DFT results

| Compound | Space group | Method | Theoretical band gap [eV] |
|---|---|---|---|
| Ga3CoTi4 | P4/mmm | DFT-HSE06 | 0.00 |